Simulation summary

We ran r²SCAN on intermetallic La<sub>3</sub>RuSn<sub>6</sub> in Cmcm and found that its magnetic moment per atom is 0.00 Bohr magnetons per atom. When pyrite-type NiS2 in Pa-3 is calculated with r²SCAN+rVV10, the magnetic moment per atom is 0.00 Bohr magnetons per atom. When titanium vanadium antimonide (TiVSb) in I4/mmm is calculated with PBE, the magnetic moment per atom is 0.00 Bohr magnetons per atom. When calcium titanium fluoride (Ca<sub>5</sub>Ti<sub>3</sub>F<sub>16</sub>) in F222 is calculated with r²SCAN (remark: the magnetic order is undecided), the magnetic moment per atom is 0.25 Bohr magnetons per atom. We ran r²SCAN+rVV10 on potassium silver niobium selenide (KAg<sub>2</sub>NbSe<sub>4</sub>) in Ama2 and found that its magnetic moment per atom is 0.00 Bohr magnetons per atom. We ran HSE06 on Ba2TcO4 in I4/mmm and found that its magnetic moment per atom is 0.00 Bohr magnetons per atom. We ran PBE on argutite (germanium dioxide) and found that its magnetic moment per atom is 0.00 Bohr magnetons per atom. When Bi1 F1 Te1 in P6<sub>3</sub>mc is calculated with r²SCAN+D4, the magnetic moment per atom is 0.00 Bohr magnetons per atom. When cadmium arsenide (CdAs) in I4/mmm is calculated with r²SCAN+rVV10, the magnetic moment per atom is 0.00 Bohr magnetons per atom. We ran r²SCAN on ThPt5Si in R-3m and found that its magnetic moment per atom is 0.00 Bohr magnetons per atom. When lanthanum iridium silicide (LaIrSi) in P2<sub>1</sub>3 is calculated with PBE, the magnetic moment per atom is 0.00 Bohr magnetons per atom. We ran r²SCAN on VP2O7 in Fdd2 and found that its magnetic moment per atom is 0.00 Bohr magnetons per atom. When calcium cadmium sulfide (CaCdS<sub>2</sub>) in P4/mmm is calculated with r²SCAN, the magnetic moment per atom is 0.00 Bohr magnetons per atom. When NaLaSi2O6 in C2/c is calculated with r²SCAN, the magnetic moment per atom is 0.00 Bohr magnetons per atom. We ran r²SCAN+U on cesium manganese chloride (Cs<sub>2</sub>MnCl<sub>5</sub>) in Pnma and found that its magnetic moment per atom is 0.00 Bohr magnetons per atom. We ran r²SCAN on magnesium cobalt silicide (MgCoSi) in P4/nmm and found that its magnetic moment per atom is 0.00 Bohr magnetons per atom. When Br1 Cl2 Ti1 in Cmcm is calculated with r²SCAN+U+rVV10, the magnetic moment per atom is 0.00 Bohr magnetons per atom. When intermetallic Mn<sub>2</sub>Fe<sub>2</sub>CoAl<sub>2</sub> in I4/mmm is calculated with r²SCAN, the magnetic moment per atom is 0.00 Bohr magnetons per atom. When intermetallic YGa in Cmcm is calculated with r²SCAN, the magnetic moment per atom is 0.13 Bohr magnetons per atom. When cobalt platinum selenide (CoPt<sub>2</sub>Se<sub>4</sub>) in Fd-3m is calculated with r²SCAN, the magnetic moment per atom is 0.00 Bohr magnetons per atom. When silver(II) oxide in I4<sub>1</sub>/amd is calculated with PBE, the magnetic moment per atom is 0.00 Bohr magnetons per atom. We ran PBE0 on BPO4 in C2221 and found that its magnetic moment per atom is 0.00 Bohr magnetons per atom. We ran PBE on B2 NbRu in Pm-3m and found that its magnetic moment per atom is 0.00 Bohr magnetons per atom. We ran PBE on lanthanum lutetium bismuth oxide (LaLu<sub>2</sub>BiO<sub>6</sub>) in R3 and found that its magnetic moment per atom is 0.00 Bohr magnetons per atom.